DFT results

Formula	Space group	System	Functional	Remark	Result
antiferrodistortive TiSrO3	-	Cr_Ti, net spin 2 μB at charge 0 and 3 μB at charge -1	DFT-HSE06	depends on the cell's size; may include a distortion of the host itself	mass-weighted displacement ΔQ between the charge states (0/-1) 2.05 amu^½ Å; largest displacement of an atom between the charge states (0/-1) 0.14 Å
(101) surface of α-cristobalite SiO2 with a single-silanol density of 4.9 nm⁻²	-	surface O atom (bonded to H and Si, and to Al of the adsorbate; 0.1 Å below the adsorbate-free surface's top heavy atom) beside the adsorbed product of the step O-AlEt2* + O3 → O-AlEt(CH2CH2-OOOH)* (earlier: AlEt3 monomer binds at O-H and loses Et as C2H6), coverage 0.61 per nm²	r2SCAN on r2SCAN+rVV10 geometries	the product may have lower forms	Bader charge of O (ground state) -1.53 e; Bader charge of O (with the core hole, counting its charge) -1.07 e
monoclinic ZrO2	-	Ir_Zr, charge 0, spin 1/2, about C1 symmetry, nucleus: Zr with 7 O at 2.06 to 2.32 Å, 3.36 Å from the atom with the most spin	DFT-HSE06	-	net spin on the atom (in its Voronoi cell) 0.001 electrons; net s spin on the atom (in its PAW sphere) 0.001 electrons
Ge-I	-	Cr_i, at the measured lattice, charge +1, spin 5/2, about Td symmetry, nucleus: Ge with 4 Ge at 2.45 to 2.51 Å and 1 Cr at 2.86 Å, 2.86 Å from the atom with the most spin, mean of 6 alike	PBEsol on HSE06 geometries	the isotropic part lacks core polarization	isotropic ⁷³Ge hyperfine coupling a -1.45 MHz; axial ⁷³Ge hyperfine coupling b (A∥ = a + 2b) -0.63 MHz
Si	P6_3/mmc	hexagonal-diamond structure, in tension along [10-10], other stresses relaxed	DFT-PBEsol	not checked against measurements	engineering tensile strain at the peak stress 20 %
clean TiN(100)	-	surface Ti atom (bonded to 5 N, and to Cl of the adsorbate; 0.1 Å above the adsorbate-free surface's top heavy atom) beside the adsorbed product of the step ZrCl4 → ZrCl3* + Cl*, coverage 0.86 per nm²	r2SCAN+rVV10	the product may have lower forms	shortest bond length Ti-N 2.07 Å; longest bond length Ti-N 2.20 Å; bond length Ti-Cl (to the adsorbate) 2.35 Å
WSi2	I4/mmm	Si on W's site paired with one W vacancy	PBEsol + transition-state theory with r2SCAN vibrations	the same calculation in r2SCAN missed its lab check on diffusion in compounds; a lower path may exist	log10 of the defect's own diffusion coefficient in cm²/s at 300 °C (along c) -59.6
vapor-phase BCl3 addition to CrO2Cl2 producing CrO(BCl2O)Cl3	-	-	PBE0-D3(BJ)//ωB97X-D3(BJ)	not checked against measurements	reaction enthalpy at 298 K 44.1 kJ/mol